Computed values

Cd3STeSe (Cm) was studied in PET-MAD-S 1.6 (machine-learned potential), where its G_Hill equals 14.80 GPa, its Hill Young's modulus E_H equals 40.13 GPa, its highest Γ-point phonon frequency of the simulation cell equals 262.6 cm^-1, its excess enthalpy over a mechanical mixture of P3m1 Cd3STe2 and P3m1 Cd3SSe2 equals 3.954 meV atom⁻¹, its isotropic Poisson ratio (VRH) equals 0.356 and its polycrystalline longitudinal sound velocity equals 3.508 km s⁻¹.
Sr2Ca2Ru4SiGe3 (I4mm) was studied in PET-OMAD-S (machine-learned potential), where its G_Hill equals 36.89 GPa, its Hill Young's modulus E_H equals 90.02 GPa, its highest Γ-point phonon frequency of the simulation cell equals 373.1 cm^-1, its excess enthalpy over a mechanical mixture of P4mm SrCaRu2Ge2 and P4mm SrCaRu2Si2 equals -4.647 meV atom⁻¹, its isotropic Poisson ratio (VRH) equals 0.220 and its polycrystalline longitudinal sound velocity equals 4.162 km s⁻¹.
Within PET-OMAD-S (machine-learned potential), InGaPAs (P2221) is found to have a G_Hill of 31.64 GPa, a Hill Young's modulus E_H of 81.47 GPa, an isotropic Poisson ratio (VRH) of 0.287, a Vickers hardness (empirical model) of 4.778 GPa, a polycrystalline longitudinal sound velocity of 4.595 km s⁻¹ and a transverse elastic wave velocity in the polycrystal of 2.509 km s⁻¹.
Co4Ti3Ni (Im-3m) was studied in PET-OMat-S (machine-learned potential), where its G_Hill equals 50.17 GPa, its Hill Young's modulus E_H equals 136.8 GPa, its c11 equals 193.7 GPa, its c12 equals 154.4 GPa, its c44 equals 92.13 GPa and its isotropic Poisson ratio (VRH) equals 0.364.
IrAlO4 (I4_1md) was studied in SevenNet-l3i5 (machine-learned potential), where its G_Hill equals 105.0 GPa, its Hill Young's modulus E_H equals 275.2 GPa, its c11 equals 455.9 GPa, its c12 equals 75.61 GPa, its c13 equals 169.2 GPa and its c33 equals 439.4 GPa.
Within MACE-MPA-0 (machine-learned potential), PbSn2ZnSe4 (Cm) is found to have a G_Hill of 11.95 GPa, a Hill Young's modulus E_H of 30.41 GPa, a highest Γ-point phonon frequency of the simulation cell of 198.7 cm^-1, an isotropic Poisson ratio (VRH) of 0.273, a polycrystalline longitudinal sound velocity of 2.541 km s⁻¹ and a transverse elastic wave velocity in the polycrystal of 1.420 km s⁻¹.
RbKSb2F8 (C2) was studied in PET-MAD-S 1.6 (machine-learned potential), where its G_Hill equals 9.15 GPa, its Hill Young's modulus E_H equals 23.98 GPa, its isotropic Poisson ratio (VRH) equals 0.311, its polycrystalline longitudinal sound velocity equals 2.929 km s⁻¹, its transverse elastic wave velocity in the polycrystal equals 1.535 km s⁻¹ and its Debye temperature Θ_D from the average sound velocity equals 193.1 K.
Within PET-OMAD-S (machine-learned potential), Be3Zn2SeTe4 (R3m) is found to have a G_Hill of 32.03 GPa, a Hill Young's modulus E_H of 80.84 GPa, a c11 of 102.8 GPa, a c12 of 34.24 GPa, a c13 of 29.89 GPa and a c33 of 116.0 GPa.
Ni4SnSiO8 (F-43m) was studied in rigid-ion Morse (force field), where its G_Hill equals 60.36 GPa, its Hill Young's modulus E_H equals 160.9 GPa, its highest Γ-point phonon frequency of the simulation cell equals 917.4 cm^-1, its excess enthalpy over a mechanical mixture of Fd-3m Ni2SiO4 and Fd-3m Ni2SnO4 equals 32.21 meV atom⁻¹, its isotropic Poisson ratio (VRH) equals 0.333 and its polycrystalline longitudinal sound velocity equals 6.483 km s⁻¹.
MgSc2Cd (P4/mmm) was studied in PET-OMat-S (machine-learned potential), where its G_Hill equals 28.68 GPa, its Hill Young's modulus E_H equals 73.59 GPa, its c11 equals 109.1 GPa, its c12 equals 7.03 GPa, its c13 equals 51.43 GPa and its c33 equals 71.13 GPa.
In experiments on SiO2 (amorphous), the Young's modulus is 70 GPa (bulk), the Poisson's ratio is 0.17 and the longitudinal speed of sound is 5.96 km/s (typical value for silica optical fibre). In experiments on SiO2 (amorphous, fused silica), the transverse speed of sound is 3763 m/s. In experiments on SiO2 (amorphous, silica glass), the shear modulus is 31.2 GPa. Within DFT (PBEsol), SiO2 (Pna21) is found to have a G_Hill of 31.26 GPa, a Hill Young's modulus E_H of 56.74 GPa, an isotropic Poisson ratio (VRH) of -0.092, a polycrystalline longitudinal sound velocity of 5.135 km s⁻¹ and a transverse elastic wave velocity in the polycrystal of 3.781 km s⁻¹.
Sn4S6TeSe (P1) was studied in SevenNet-l3i5+D3(BJ) (machine-learned potential), where its G_Hill equals 11.51 GPa, its Hill Young's modulus E_H equals 30.11 GPa, its highest Γ-point phonon frequency of the simulation cell equals 306.3 cm^-1 and its isotropic Poisson ratio (VRH) equals 0.308.
CaScSb (P4/nmm) was studied in PET-OMat-S (machine-learned potential), where its G_Hill equals 28.31 GPa, its Hill Young's modulus E_H equals 70.13 GPa, its c11 equals 77.07 GPa, its c12 equals 25.47 GPa, its c13 equals 28.46 GPa and its c33 equals 84.28 GPa.
Ga4PAs2Sb (Pmm2) was studied in PET-OMAD-S (machine-learned potential), where its G_Hill equals 35.66 GPa, its Hill Young's modulus E_H equals 89.80 GPa, its isotropic Poisson ratio (VRH) equals 0.259, its Vickers hardness (empirical model) equals 5.385 GPa, its polycrystalline longitudinal sound velocity equals 4.600 km s⁻¹ and its transverse elastic wave velocity in the polycrystal equals 2.623 km s⁻¹.
In5P2As2Sb (I-4m2) was studied in DFT (r2SCAN), where its G_Hill equals 29.09 GPa, its Hill Young's modulus E_H equals 74.79 GPa, its c11 equals 104.2 GPa, its c12 equals 25.28 GPa and its c13 equals 45.31 GPa.
Hg5S4Te (I-4m2) was studied in SevenNet-0 (machine-learned potential), where its G_Hill equals 6.94 GPa, its Hill Young's modulus E_H equals 19.79 GPa, its c11 equals 61.08 GPa, its c12 equals 29.28 GPa, its c13 equals 40.25 GPa and its c33 equals 54.17 GPa.
BaCa5Ga2O2 (I4/mmm) was studied in SevenNet-l3i5 (machine-learned potential), where its G_Hill equals 24.46 GPa, its Hill Young's modulus E_H equals 61.95 GPa, its highest Γ-point phonon frequency of the simulation cell equals 286.4 cm^-1, its isotropic Poisson ratio (VRH) equals 0.267, its polycrystalline longitudinal sound velocity equals 4.650 km s⁻¹ and its transverse elastic wave velocity in the polycrystal equals 2.623 km s⁻¹.
Within DFT (PBEsol), BaPdO3 (C2/m) is found to have a G_Hill of 31.13 GPa, a Hill Young's modulus E_H of 82.97 GPa, an isotropic Poisson ratio (VRH) of 0.333, a polycrystalline longitudinal sound velocity of 4.330 km s⁻¹ and a transverse elastic wave velocity in the polycrystal of 2.167 km s⁻¹.
Within SevenNet-l3i5 (machine-learned potential), RhAg5 (P4/mmm) is found to have a G_Hill of 29.88 GPa, a Hill Young's modulus E_H of 82.83 GPa, a c11 of 177.8 GPa, a c12 of 83.01 GPa, a c13 of 105.9 GPa and a c33 of 144.3 GPa.
Within SevenNet-l3i5+D3(BJ) (machine-learned potential), La3NOS2 (C2/m) is found to have a G_Hill of 30.83 GPa, a Hill Young's modulus E_H of 79.34 GPa, an isotropic Poisson ratio (VRH) of 0.287, a polycrystalline longitudinal sound velocity of 4.293 km s⁻¹, a transverse elastic wave velocity in the polycrystal of 2.348 km s⁻¹ and a Debye temperature Θ_D from the average sound velocity of 279.6 K.
Within DFT (PBEsol), BaPb2SrO4 (Cmmm) is found to have a G_Hill of 43.95 GPa, a Hill Young's modulus E_H of 113.8 GPa, a highest Γ-point phonon frequency of the simulation cell of 403.6 cm^-1, an isotropic Poisson ratio (VRH) of 0.295, a polycrystalline longitudinal sound velocity of 4.310 km s⁻¹ and a transverse elastic wave velocity in the polycrystal of 2.324 km s⁻¹.
Within DFT (PBEsol), CsSrScI6 (P312) is found to have a G_Hill of 2.53 GPa, a Hill Young's modulus E_H of 6.90 GPa, a c11 of 15.70 GPa, a c12 of 10.45 GPa and a c13 of 7.31 GPa.
InGaB3N5 (Cm) was studied in MACE-MPA-0 (machine-learned potential), where its G_Hill equals 123.7 GPa, its Hill Young's modulus E_H equals 316.6 GPa, its isotropic Poisson ratio (VRH) equals 0.280, its polycrystalline longitudinal sound velocity equals 8.477 km s⁻¹, its transverse elastic wave velocity in the polycrystal equals 4.687 km s⁻¹ and its Debye temperature Θ_D from the average sound velocity equals 762.9 K.
Measurements on PbCl2 (orthorhombic, Pnma) at ambient pressure find a shear modulus of 10.24 GPa (single crystal, 298 K, isotropic Hill average from single-crystal elastic constants, Brillouin scattering), a Poisson's ratio of 0.342 (298 K, Hill average of single-crystal constants, Brillouin scattering elastic constants), a longitudinal speed of sound of 2.698 km/s (298 K, isotropic Hill average from single-crystal constants, Brillouin scattering elastic constants), a transverse speed of sound of 1.323 km/s (298 K, isotropic Hill average from single-crystal constants, Brillouin scattering elastic constants) and a Debye temperature of 148.7 K (single crystal, 298 K, from elastic constants, isotropic Hill average from single-crystal elastic constants, Brillouin scattering). Within PET-OMAD-S (machine-learned potential), cotunnite (PbCl2) (at 4 GPa) is found to have a G_Hill of 14.90 GPa, a Hill Young's modulus E_H of 40.97 GPa, an isotropic Poisson ratio (VRH) of 0.374, a polycrystalline longitudinal sound velocity of 3.338 km s⁻¹, a transverse elastic wave velocity in the polycrystal of 1.496 km s⁻¹ and a Debye temperature Θ_D from the average sound velocity of 176.4 K.